With transition-state theory on RPBE with rev-vdW-DF2's prefactor, we obtain for a single Ga adatom on bare RuAl(110) (remark: the same calculation in r2SCAN+rVV10 missed its lab check on barriers) a rate per path of hopping in the second easiest direction (25 °C) of 0.97 s⁻¹, a rate per path of hopping in the second easiest direction (100 °C) of 330 s⁻¹, a rate per path of hopping in the second easiest direction (250 °C) of 260000 s⁻¹ and a rate per path of hopping in the second easiest direction (400 °C) of 1e+07 s⁻¹. With transition-state theory on rev-vdW-DF2, we obtain for a single Zn adatom on bare β-Mo2N(001) (remark: the same calculation in r2SCAN+rVV10 missed its lab check on barriers) a rate per path of hopping in the second easiest direction (25 °C) of 47 s⁻¹, a rate per path of hopping in the second easiest direction (100 °C) of 10000 s⁻¹, a rate per path of hopping in the second easiest direction (250 °C) of 4.6e+06 s⁻¹ and a rate per path of hopping in the second easiest direction (400 °C) of 1.4e+08 s⁻¹.